First-principles data

TiMo5PtAl (Pmm2) / HSE06 / formation energy -0.23 eV per atom
V2CGe (P63/mmc), (11-20) surface, 5.9 Å film / r2SCAN / density of states within about 0.2 eV of the Fermi level 0.718 states/eV per atom
Ag2GeS3 (Cm) / r2SCAN / lattice constant a 7.041 Å / lattice constant b 11.82 Å / lattice constant c 6.450 Å
Au2Ag4InSn3 (Amm2) / vdW-DF3-opt2 (remark: doubtful: it includes the strain energy of another functional's geometry) / energy of mixing from AuAg2In2 and AuAg2Sn2 in the I4mm structure 3.800 meV/atom
magnesium chromate (C2/m), neutral O_{i} center, 24-atom cell, μi = μi(pure element) / SCAN (remark: doubtful: it includes the strain energy of another functional's geometry) / formation energy 1.50 eV
Ge6SSeTe4 (P3m1), P_{S} center, 1 out of 4 / r2SCAN+rVV10 / lattice constant a 4.035 Å / lattice constant c 21.49 Å / mean distance from the doped site to its 3 nearest neighbours 2.532 Å / change in volume per atom -0.642 %
ScRh2Ni (P4/mmm), Ir substituting for Rh, 1 in 16 / PBEsol / density of states within about 0.4 eV of the Fermi level 1.058 states/eV per atom
RhPdZnAl(110) (P4mm), film thickness 6.4 Å / PBEsol / calculated band gap 0.00 eV